Simulation summary

Q: What does RPBE//rev-vdW-DF2 give for CF3CHO adsorbed on Ir(111) with an I precoverage of 2.9 nm⁻² (A = 1.03 nm²) (remark: the same calculation in rev-vdW-DF2 missed its lab check on clean surfaces)?
A: The Ead (negative = bound) is -0.08 eV and the change in E_ads with respect to the pristine surface (positive = less strongly bound) is -0.06 eV.

Task: estimate the rev-vdW-DF2 result for H2O adsorbed on Rh(111) precovered with 2.5 Me-amd per nm² (1.57 nm² cell, Me-amd: N,N'-dimethylacetamidinate) (remark: this method missed its lab check on clean surfaces).
Answer: Ead (negative = bound) -0.57 eV